Calculated properties

- Fe7As17 [C2/m]: DFT (r2SCAN) (remark: the magnetic order is undecided) magnetic moment per atom 0.1 μB/atom